Computed values

Calculations on rhombohedral CdCoO2 in R-3m (-3.6% biaxial strain in (11-20), no Poisson relaxation) with DFT-PBEsol (remark: doubtful) yield an E(ε) − E(0) of 36.65 meV per atom.